[PBEsol on HSE06 geometries] monoclinic HfO2 (P21/c), Br on O's site, charge +2, spin 1/2, on the O site with 3 Hf at a mean 2.08 Å, about C1 symmetry, nucleus: Hf with 7 O at 2.06 to 2.31 Å and 1 Br at 2.86 Å, 2.17 Å from the atom with the most spin (remark: this charge is never the stable one): net spin on the atom (in its Voronoi cell) = -0.005 electrons
[r2SCAN on HSE06 geometries] zinc-blende SiC, B on the C site complexed with B on the C site (B_C–B_C), 3C polytype, charge -1, spin 1/2, about C2v symmetry, nucleus: C with 4 Si at 1.88 to 1.89 Å, 6.19 Å from the atom with the most spin, mean of 2 alike: net spin on the atom (in its Voronoi cell) = 0.012 electrons